DFT results

Formula  Case  Method  Remark  Result
reaction (CH3)2NNH2* → N(CH3)2* + NH2* on Ru(0001) precovered with 1.9 (EtCp) per nm²  surface cell area 1.59 nm²  rev-vdW-DF2  -  d(N–N) at the saddle point for the bond being cleaved 1.86 Å; magnitude of the TS imaginary frequency with the slab atoms held fixed 393 cm⁻¹; Bader charge on the adsorbate in the transition state (net) -0.14 e; change in forward activation energy on including zero-point energy -0.09 eV
Si substituting for Ru at the Σ9 (221)[1-10] symmetric tilt grain boundary in CsCl-type RuAl  one impurity atom per 0.80 nm²  RPBE  not checked against measurements  change in ideal work of separation per segregant atom, Rice-Wang thermodynamic model, segregant at its most favourable site on either fracture surface (negative if embrittling) -1.05 eV